First-principles data

crystal  symmetry  case  theory  result  measured
LaMgBN  P4/nmm  -  DFT-r2SCAN  density of states within about 0.2 eV of the Fermi level 0.301 states/eV per atom; shear modulus (Hill average) 57.44 GPa; Young's modulus (Hill average) 143.6 GPa; elastic constant C11 142.3 GPa; elastic constant C12 89.43 GPa; elastic constant C13 37.97 GPa  -
K  Im-3m  -2.4% biaxial strain in the (110) plane, other dimensions held  DFT-PBEsol  density of states within about 0.2 eV of the Fermi level 0.723 states/eV per atom; mean Fermi velocity 8.362 10⁵ m/s; Drude plasma energy (mean over directions) 4.300 eV; resistivity times mean free path, ρλ (mean over directions) 21.15 10⁻¹⁶ Ω m²; energy relative to the unstrained cell 2.212 meV/atom; mean in-plane stress, positive in tension -0.229 GPa  unstrained K (Im-3m): plasma energy = 3.9 eV